Calculated properties

| Compound | Symmetry | Case | Method | Remark | Highest optical phonon frequency at Γ [cm-1] |
|---|---|---|---|---|---|
| TaAu | P4/nmm, no. 129 | - | EAM (force field) | doubtful: it relaxed to a cell whose proportions differ from the given one's by over 8%; without LO-TO splitting | 136 |
| CuAl4InO8 | R3m, no. 160 | - | HSEsol | without LO-TO splitting | 771 |
| ScCo3B2 | P6/mmm, no. 191 | [11-20] axis strained uniaxially by +3% | MACE-MPA-0 (machine-learned potential) | without LO-TO splitting | 693 |
| CaAlGa2 | Cmcm, no. 63 | - | SevenNet-0 (machine-learned potential) | without LO-TO splitting | 230 |
| BaPtZn2Si | I4mm, no. 107 | - | DFT (LDA) | without LO-TO splitting | 320 |
| MgCd2SeTe2 | P3m1, no. 156 | - | DFT-PBEsol | without LO-TO splitting | 246 |
| NbSiAs | P4/nmm, no. 129 | - | PET-MAD-S 1.6 (machine-learned potential) | without LO-TO splitting | 389 |
| Rh7Co | Fm-3m, no. 225 | - | DFT-PBEsol | not the ground state; without LO-TO splitting | 264 |